DFT results

HSE06 hybrid DFT gives KBaSrYTi4O12 (space group P2/c) a heat of formation of -3.20 eV atom⁻¹.
the study of adsorption in HSE06 (starting from r2SCAN's structures) predicts that a S₅Sm₂Zr(001) slab (space group Pnma, no. 62) has a CO adsorption energy (HSE06) of -0.38 eV.
r2SCAN meta-GGA gives CdTi4(AsO4)6 (space group P21/c) a net magnetic moment μ of 0.00 μ_B/atom.
HSE06 hybrid DFT gives AlF₄H₂NaSr (space group P3, no. 143) a computed lowest direct bandgap of 5.13 eV and a computed fundamental gap including spin–orbit effects of 5.13 eV.
r2SCAN+D4 predicts that BiGeSe2I (space group R3m) has a layer exfoliation energy of 12.9 meV/Å².
r2SCAN+U gives Co₃H₂O₆ (space group Pnma, no. 62) a shear modulus G of 109 GPa and an E-modulus of 268 GPa.
r2SCAN+D4 predicts that Li₃Cu(C₆H₄O₃N)₄·4H₂O (space group P1, no. 1) has a net magnetic moment μ of 0.00 μ_B/atom.
r2SCAN+rVV10 predicts that ordered In₀.₈₇₅Al₀.₁₂₅P (space group F4̄3m, no. 216) has a heat of formation of -0.39 eV atom⁻¹.
r2SCAN meta-GGA gives Cd₂HfO₆Pb (space group R3, no. 146) an average volume per atom of 13.6 Å³/atom.
r2SCAN+U gives BiMg₂O₁₂V₃ (space group C2/c, no. 15) a bulk elastic modulus of 75 GPa.
r2SCAN+D4 gives discandium carbide (Sc₂C) (space group R3̄m, no. 166) (remark: the magnetic order is undecided) a largest site-resolved magnetic moment of 0.02 Bohr magnetons, a magnetisation μ0M of 0.04 T and a spin polarization ratio at the Fermi energy (absolute value) of 38 %.
r2SCAN meta-GGA predicts that Au₂C₂Ta₃ (space group R3̄m, no. 166) has a density ρ of 15.96 g/cc, an energy relative to the most stable decomposition products of 20 meV per atom, a crystal binding energy relative to isolated atoms of 7.05 eV atom⁻¹ and a density of states at the Fermi level of 0.34 per eV per atom.
r2SCAN meta-GGA predicts that N₃Nb₄Pt₂ (space group P6₃/mmc, no. 194) (non-spin-polarized) has a density ρ of 11.72 g/cc.
HSEsol predicts that Zn2ZrTiN4 (space group P3m1) has an average volume per atom of 11.2 Å³/atom.
r2SCAN meta-GGA predicts that Cs₃N₈Si₂W₂ (space group P4̄m2, no. 115) has a shear modulus G of 51 GPa and an E-modulus of 136 GPa.
r2SCAN meta-GGA predicts that a LaNdS₂(101̄4) slab (space group R3̄m, no. 166) has a γ_surf of 0.63 J m-2.